{"compound": "Cr2Ge3Mn3O12 garnet", "method": "harmonic phonons (r²SCAN+U, with PBEsol+U's Born charges)", "lowest optical phonon frequency at Γ from r2SCAN+U (negative if imaginary) [cm-1]": 90, "r²SCAN+U mean phonon frequency ⟨ω⟩ [cm-1]": 380, "r2SCAN+U ZPE [meV/atom]": 70.6, "maximum phonon frequency ω_max calculated with r²SCAN+U [cm-1]": 845, "RMS displacement of O along one axis at 0 K (r2SCAN+U) [angstrom]": 0.0556, "average force constant of oxygen (r²SCAN+U) [N/m]": 248}
{"compound": "CuHfInPd", "space_group": "F-43m", "method": "DFT-PBEsol", "net magnetic moment μ [μ_B/atom]": 0.00}
{"compound": "Cl2HPm", "space_group": "R3m", "method": "optB86b-vdW", "cell volume per atom [Å3/atom]": 20.9}
{"compound": "Mo2S3", "space_group": "P21/m", "method": "r²SCAN, from the Fermi surface", "average Drude plasma frequency [eV]": 2.84}